{"compound": "gaseous YCl2(NMe2)", "system": "name: dichloro(dimethylamido)yttrium", "method": "ωB97X-D3(BJ)", "Hirshfeld atomic charge of Y [e]": 0.86, "q_Hirshfeld per Cl atom [e]": -0.33, "dimethylamido ligand charge (Hirshfeld) [e]": -0.21}